DFT results

RPBE//rev-vdW-DF2 run on HCOOH* → COOH* + H* on ethylbenzene-precovered Mo(110) (1.7 molecules/nm²), 1.75 nm² cell, PhEt: ethylbenzene (remark: the barrier may be too high, as the path starts above the reactants' lowest state; the search may have missed a lower arrangement of the layer; the clean surface's cell may differ in width) finished: change in apparent activation energy relative to the clean surface, both measured from the gas phase = 0.14 eV
r²SCAN+rVV10//rev-vdW-DF2 run on the reaction N2O* → NO* + N* on Ru(0001) precovered with 1.3 PhEt per nm², 1.59 nm² cell, PhEt: ethylbenzene (remark: the same calculation in rev-vdW-DF2 missed its lab check on clean surfaces' barriers; the clean surface's value is doubtful; the clean surface's cell may differ in width) finished: change in apparent activation energy relative to the clean surface, both measured from the gas phase = -0.16 eV